Calculated properties

## 2H-tungsten diselenide (space group P6$_3$/mmc, No. 194), vacancy on the Se sublattice adjacent to a N atom occupying a Se lattice site, 2H polytype, at the measured lattice, charge +1, atom: Se with 3 W at 2.50 to 2.55 Å, 3.2 Å from the defect
DFT (r2SCAN) results
ground-state Bader charge of Se: -0.52 e
Bader charge difference Δq of Se (defective minus pristine crystal): 0.03 e

## gas-phase fragmentation [Sb(OH)]⁻ → [OH]⁻ + Sb
ωB97M-V//ωB97X-D3(BJ) results
remark: not checked against measurements
E$_{diss}$ at 0 K: 2.44 eV